Simulation summary

According to perturbation theory (r²SCAN), pyrite-type PtP2 in Pa-3 (temperature: 600, bands: hse06, carriers: electrons, doping: 21) has an ε_inf specified in the AMSET settings of 17.2.
At the perturbation theory (r²SCAN) level, CuBiOSe in P4/nmm (temperature: 600, bands: hse06, carriers: holes, doping: 19) shows an ε_inf specified in the AMSET settings of 12.6.